Calculated properties

[DFT (r2SCAN)] amorphous In-Ga-O with In:Ga = 2:1, Ga atom (bonded to 5 O at 1.88 to 2.15 Å), non-defective cell, melt-quench realization 7 (remark: such values missed their lab check; a learned potential made the glass): C_Q(⁷¹Ga) = 22.6 MHz, quadrupolar asymmetry = 0.72
[DFT (r2SCAN)] amorphous indium gallium zinc oxide with an atomic ratio of In:Ga:Zn = 2:3:1, Ga atom (bonded to 5 O; 3.79 Å from the defect) at interstitial H (charge -1; as H on metal; nearest metals Ga at 1.6 Å, In at 1.9 Å, Ga at 2.9 Å, In at 3.3 Å and Ga at 3.4 Å) (remark: such values missed their lab check; a learned potential made the glass; usually not the lowest form at this charge; includes a lasting rearrangement of the glass): C_Q(⁷¹Ga) = -9.1 MHz, quadrupolar asymmetry = 0.44
[HSE06 on r²SCAN geometries] amorphous Ga2O3 (a-Ga2O3), Ga atom (with a share of the trapped electrons; neighbours O at 1.87, 1.94 and 1.98 Å; nearest metal Ga at 2.43 Å; 1.41 Å from the defect) at an O vacancy (charge 0; the missing O was bonded to 3 Ga; nearest metals Ga at 1.4 Å, Ga at 1.6 Å, Ga at 2.3 Å, Ga at 3.1 Å and Ga at 3.6 Å) (remark: such values missed their lab check; a learned potential made the glass; the sign means little, as η is near 1): C_Q(⁷¹Ga) = 18.9 MHz, quadrupolar asymmetry = 0.90
[DFT (r2SCAN)] amorphous indium gallium zinc oxide with an atomic ratio of In:Ga:Zn = 1:1:2, Ga atom (neighbours O at 1.91, 1.92, 1.96 and 1.98 Å; H at 1.66 Å; nearest metal Zn at 2.84 Å; 1.66 Å from the defect) at interstitial H (charge -1; as H on metal; nearest metals Ga at 1.7 Å, Zn at 1.8 Å, Zn at 2.3 Å, Ga at 2.4 Å and Ga at 3.5 Å) (remark: such values missed their lab check; a learned potential made the glass; usually not the lowest form at this charge): C_Q(⁷¹Ga) = 18.6 MHz, quadrupolar asymmetry = 0.34
[DFT (r2SCAN)] amorphous Ga-Zn oxide (Ga:Zn = 5:1), Ga atom (bonded to 5 O at 1.85 to 2.25 Å), defect-free, quenched sample 5 (remark: such values missed their lab check; a learned potential made the glass; the sign means little, as η is near 1): C_Q(⁷¹Ga) = 20.1 MHz, quadrupolar asymmetry = 0.96
[LAK on r²SCAN geometries] amorphous Ga-Zn-O with Ga:Zn = 2:1, Ga atom (bonded to 4 O; 3.27 Å from the defect) at an O vacancy (charge +2; the missing O was bonded to 2 Ga and 1 Zn; nearest metals Zn at 2.4 Å, Ga at 2.5 Å, Ga at 2.8 Å, Ga at 2.9 Å and Zn at 3.3 Å) (remark: such values missed their lab check; a learned potential made the glass): C_Q(⁷¹Ga) = -13.7 MHz
[DFT (r2SCAN)] amorphous indium gallium zinc oxide with an atomic ratio of In:Ga:Zn = 3:1:2, Ga atom (bonded to 4 O; 3.76 Å from the defect) at an O vacancy holding one H (charge -1; as H on metal; the missing O was bonded to 1 In and 3 Zn; nearest metals Zn at 1.7 Å, Zn at 1.9 Å, In at 2.0 Å, Zn at 2.1 Å and Zn at 3.3 Å) (remark: such values missed their lab check; a learned potential made the glass; it may ionize in a larger cell; metals trap two of the electrons, and in HSE06 such forms are almost never as stable as charge +1): C_Q(⁷¹Ga) = -7.2 MHz, quadrupolar asymmetry = 0.78
[DFT (r2SCAN)] amorphous In-Ga oxide (In:Ga = 3:1), Ga atom (bonded to 4 O at 1.81 to 1.86 Å) (the highest in coupling of 3 such), defect-free, quenched sample 7 (remark: such values missed their lab check; a learned potential made the glass): C_Q(⁷¹Ga) = 12.1 MHz, quadrupolar asymmetry = 0.73
[LAK on r²SCAN geometries] amorphous indium gallium zinc oxide with an atomic ratio of In:Ga:Zn = 1:2:1, Ga atom (bonded to 4 O; 2.47 Å from the defect) at an O vacancy holding two H (charge +2; as one H on metal and a hydroxyl; the missing O was bonded to 1 In, 1 Ga and 1 Zn; nearest metals Zn at 1.9 Å, Ga at 2.1 Å, In at 2.9 Å, Ga at 3.3 Å and Ga at 3.3 Å) (remark: such values missed their lab check; a learned potential made the glass): C_Q(⁷¹Ga) = -21.6 MHz
[LAK on r²SCAN geometries] amorphous In-Ga-O with In:Ga = 1:5, Ga atom (bonded to 4 O; 3.67 Å from the defect) at interstitial H (charge -1; as a hydroxyl; nearest metals Ga at 2.4 Å, Ga at 2.7 Å, In at 2.7 Å, Ga at 2.8 Å and In at 3.2 Å) (remark: such values missed their lab check; a learned potential made the glass; it may ionize in a larger cell; metals trap two of the electrons, and in HSE06 such forms are almost never as stable as charge +1): C_Q(⁷¹Ga) = 32.3 MHz
[HSE06 on r²SCAN geometries] amorphous indium gallium zinc oxide with an atomic ratio of In:Ga:Zn = 3:2:1, Ga atom (bonded to 5 O; 3.15 Å from the defect) at interstitial H (charge +1; as a hydroxyl; nearest metals Ga at 2.4 Å, In at 2.6 Å, Ga at 2.7 Å, Ga at 3.1 Å and Ga at 3.2 Å) (remark: such values missed their lab check; a learned potential made the glass; includes a lasting rearrangement of the glass; the sign means little, as η is near 1): C_Q(⁷¹Ga) = -4.9 MHz
[DFT (r2SCAN)] amorphous indium gallium zinc oxide with an atomic ratio of In:Ga:Zn = 1:3:2, Ga atom (bonded to 4 O; 2.99 Å from the defect) at interstitial H (charge -1; as a hydroxyl; nearest metals Zn at 2.6 Å, Zn at 2.7 Å, Ga at 2.7 Å, In at 2.8 Å and Ga at 2.9 Å) (remark: such values missed their lab check; a learned potential made the glass; metals trap two of the electrons, and in HSE06 such forms are almost never as stable as charge +1): C_Q(⁷¹Ga) = 13.7 MHz, quadrupolar asymmetry = 0.33